GaHg3Sr [I4mm, no. 107], +1.5% strain applied along the [100] axis | DFT-LDA | average DOS within approximately ±0.2 eV of the Fermi level 0.380 states/eV per atom | strain-induced change in total energy 0.911 meV per atom | uniaxial stress (tension positive) 0.951 GPa